DFT results

Crystal; Symmetry; Case; Method; Remark; Result; measured
cubic pyrochlore Ca2Nb2O7; -; substitutional Sb impurity at the Nb site, 1 in 8; hybrid DFT (HSE06); -; "calculated largest eigenvalue gap in the neighborhood of the Fermi level 3.039 eV; calculated E_LUMO − E_HOMO 3.039 eV"; undoped Ca2Nb2O7 (phase not stated): band gap 4.3 eV (powder)
trigonal InGa3Te3Se; #156; -; B3PW91; -; "calculated largest eigenvalue gap in the neighborhood of the Fermi level 1.520 eV; calculated E_LUMO − E_HOMO 1.520 eV"; -
rhombohedral thallium zirconium bromide Tl2ZrBr6; #148; substitutional In impurity at the Tl site, 1 in 8; hybrid DFT (HSE06); -; "calculated largest eigenvalue gap in the neighborhood of the Fermi level 3.148 eV; calculated E_LUMO − E_HOMO 3.148 eV"; -
Li3TaSSe3; R3m; As substituting for Se, 1 in 12; DD-r²SCANH; doubtful; calculated largest eigenvalue gap in the neighborhood of the Fermi level 2.593 eV; -
SiAs2; -; neutral vacancy on the Si sublattice (site 2 of 2) in a sheet, 48-atom cell; HISS; -; "calculated largest eigenvalue gap in the neighborhood of the Fermi level 1.195 eV; calculated E_LUMO − E_HOMO 1.195 eV"; -
trigonal GaAl2PSb2; #156; substitutional S impurity at the P site (next to 3 Al and 1 Ga), 1 in 6; CAM-B3LYP; -; "calculated largest eigenvalue gap in the neighborhood of the Fermi level 0.650 eV; calculated E_LUMO − E_HOMO 0.000 eV"; -
BaIn2Te4; P4/nbm; neutral Te vacancy, 28-atom cell; DD-r²SCANH; -; "calculated largest eigenvalue gap in the neighborhood of the Fermi level 1.607 eV; calculated E_LUMO − E_HOMO 1.607 eV"; -
monoclinic Al3BNP3; #8; substitutional S impurity at the N site, 16.7% S; DFT-LDA; -; "calculated largest eigenvalue gap in the neighborhood of the Fermi level 0.321 eV; calculated E_LUMO − E_HOMO 0.000 eV"; -
tetragonal magnesium cadmium mercury sulfide MgCd2HgS4; #121; substitutional P impurity at the S site, 1 in 16; PBEsol0; doubtful: the run may have ended in a false, metastable or unconverged electronic or spin state; "calculated largest eigenvalue gap in the neighborhood of the Fermi level 1.281 eV; calculated E_LUMO − E_HOMO 0.000 eV"; -
tetragonal ordered PbS0.2Se0.8; #87; -; GW (G0W0@r²SCAN); -; "calculated largest eigenvalue gap in the neighborhood of the Fermi level 0.610 eV; calculated E_LUMO − E_HOMO 0.610 eV"; -
triclinic Cs2H2SSe; #1; -; DD-r²SCANH; -; "calculated largest eigenvalue gap in the neighborhood of the Fermi level 5.551 eV; calculated E_LUMO − E_HOMO 5.551 eV"; -
monoclinic Ag4HgGe2S7; #9; substitutional Cd impurity at the Ag site (site 2 of 4), 1 in 8; r²SCAN+rVV10; -; "calculated largest eigenvalue gap in the neighborhood of the Fermi level 0.800 eV; calculated E_LUMO − E_HOMO 0.000 eV"; -